Calculated properties

- ScFe$_6$Ga$_6$ (space group Immm): r²SCAN highest phonon frequency 322 cm-1, mean phonon frequency 193 cm-1, Debye temperature of the mean phonon frequency 370 K, widest phonon gap 0 cm-1, zero point energy 35.9 meV/atom, isochoric specific heat at 298 K 0.375 J/(g K)
- MnScInF$_6$ (space group P312): r2SCAN+U highest phonon frequency 532 cm-1, highest longitudinal phonon frequency at gamma 532 cm-1, mean phonon frequency 228 cm-1, Debye temperature of the mean phonon frequency 437 K, widest phonon gap 23 cm-1, zero point energy 42.3 meV/atom
- ordered Ge$_{0.5}$Si$_{0.5}$ (space group P-6m2): r²SCAN highest phonon frequency 470 cm-1, mean phonon frequency 263 cm-1, Debye temperature of the mean phonon frequency 505 K, widest phonon gap 33 cm-1, zero point energy 49.0 meV/atom, isochoric specific heat at 298 K 0.424 J/(g K)
- ZrGeO4 (space group I41/amd): r²SCAN highest phonon frequency 939 cm-1, mean phonon frequency 403 cm-1, Debye temperature of the mean phonon frequency 773 K, widest phonon gap 153 cm-1, zero point energy 75.0 meV/atom, isochoric specific heat at 298 K 0.477 J/(g K)
- Ag$_6$PtF$_{12}$ (space group R-3): r²SCAN (remark: may be too low, without LO-TO splitting) highest phonon frequency 553 cm-1
- Mg$_2$V$_3$O$_8$ (space group C2/m): r2SCAN+U highest phonon frequency 790 cm-1, highest longitudinal phonon frequency at gamma 790 cm-1, mean phonon frequency 396 cm-1, Debye temperature of the mean phonon frequency 759 K, widest phonon gap 0 cm-1, zero point energy 73.6 meV/atom
- HoMn$_6$Sn$_6$ (space group P6/mmm): r²SCAN highest phonon frequency 252 cm-1, mean phonon frequency 137 cm-1, Debye temperature of the mean phonon frequency 263 K, widest phonon gap 0 cm-1, zero point energy 25.5 meV/atom, isochoric specific heat at 298 K 0.258 J/(g K)
- AgCuNi2F8 (space group Cmmm): r2SCAN+U (remark: has imaginary modes; may be too low, without LO-TO splitting) highest phonon frequency 516 cm-1